First-principles data

Formula, System, Method, Remark, "Ta 4f BE shift vs. TaF₅(g) (solid from E_F, gas from E_vac) [eV]", "E_B(Ta 4f) − mean E_B(Ta 4f, defect-free electrode interior) [eV]", Initial-state contribution to the Ta 4f core-level shift relative to the mean line position inside the electrode without the defect [eV], Core-hole relaxation part of the Ta 4f chemical shift with respect to the average line inside the electrode in the pristine structure [eV]
TaN(001)/a-HfO₂/TaN(001) stack with 4.8 extra O atoms per nm², Ta atom (bonded to 5 N at 1.90 to 2.42 Å; 1.9 Å from the defect's centre; in the electrode's outer plane) at an O vacancy (2.0 Å into the amorphous HfO2 from the electrode's outer plane) in a stack, PBEsol ΔSCF on r²SCAN geometries, "atoms' shifts narrowly missed their lab check; one small model of the interface; the stack has a lower, rebuilt form; includes a wider rearrangement of the stack; atoms move off their sites", -11.34, 0.05, -0.18, 0.23